Computed values

| Compound | Case | Theory | Result |
|---|---|---|---|
| orthorhombic Pbcn HfO2 | pinned to the (001) surface mesh of the polar phase at -2% biaxial strain, own lowest-energy film orientation | r2SCAN+rVV10 | mean Bader charge of Hf 2.74 e; mean Bader charge of O -1.37 e |
| Hf0.5Zr0.5O2 (T phase, P42/nmc symmetry) | in-plane lattice fixed to the polar phase's (001) plane at -3% biaxial strain, most stable orientation of this phase, one Hf16Zr16O64 special quasirandom structure | r2SCAN+rVV10 | mean Bader charge of Hf 2.73 e; mean Bader charge of Zr 2.69 e; mean Bader charge of O -1.36 e |